With GGA-PBEsol, we obtain for P diffusion along the coincidence interface of Mo(110) with Ti-terminated TiN(111) (matched at 14:13 surface cells, rotated by 0.8°, TiN strained by 0.2% and -2.7%) (remark: the same calculation in r2SCAN missed its lab check; an idealized interface) a ΔE_sub of P relative to the most stable P state there of 0.00 eV, an excess energy of the P_Mo–V_Mo defect complex over the most favorable P state there of 2.41 eV and an energy of the P interstitial/interstitialcy relative to the lowest-energy P configuration there of 0.94 eV.
Calculations on phosphorus diffusion in the Ir lattice with r²SCAN (remark: this method missed its lab check) yield a ΔE_sub of P relative to the most stable P state there of 0.00 eV and an excess energy of the P_Ir–V_Ir defect complex over the most favorable P state there of 0.58 eV.